EuPtGe3 (I4mm), +0.75% shear strain between [100] and [001]; GGA-PBEsol; nearest-neighbor distance averaged over all atoms 2.607 Å; distance from europium to the closest atom in its first coordination shell 3.244 Å; longest Eu bond length in the first coordination shell 3.487 Å
InSbS2 (R3m, #160), under biaxial strain of +1.5% in the (0001) plane, other dimensions fixed; r2SCAN+rVV10; nearest-neighbor distance averaged over all atoms 2.786 Å; distance from antimony to the closest atom in its first coordination shell 2.688 Å; longest Sb bond length in the first coordination shell 2.883 Å
Ca3WO6 (P21/c), +1.5% biaxial strain in the (100) plane, other dimensions held; HSE; nearest-neighbor distance averaged over all atoms 2.051 Å; distance from tungsten to the closest atom in its first coordination shell 1.917 Å; longest W bond length in the first coordination shell 1.938 Å
Cu4Ag3Sn3 (P3m1), -4.5% biaxial strain in the (0001) plane, other dimensions held; r²SCAN; nearest-neighbor distance averaged over all atoms 2.507 Å; distance from copper to the closest atom in its first coordination shell 2.397 Å; longest Cu bond length in the first coordination shell 2.710 Å
ordered Sn0.5Si0.5O2 (R3m, #160); HSE; nearest-neighbor distance averaged over all atoms 1.697 Å; unit-cell edge length a 10.95 Å; unit-cell parameter c 13.35 Å
PtS (P4_2/m, #84), shear strain of +2.25% between the [100] and [001] directions; HSE; nearest-neighbor distance averaged over all atoms 2.316 Å; distance from sulfur to the closest atom in its first coordination shell 2.302 Å; longest S bond length in the first coordination shell 2.350 Å
C12H24P2Te2 (P-1); r2SCAN+D3(BJ); nearest-neighbor distance averaged over all atoms 1.189 Å; unit-cell edge length a 5.555 Å; b-axis lattice constant 5.578 Å; unit-cell parameter c 13.24 Å; average distance from the P site to its first coordination shell 1.405 Å
Sn2HfTe6 (C2/m, #12), -1.5% axial strain along [001] at fixed cross-section; r2SCAN+D3(BJ); nearest-neighbor distance averaged over all atoms 2.896 Å; distance from tin to the closest atom in its first coordination shell 2.917 Å; longest Sn bond length in the first coordination shell 3.008 Å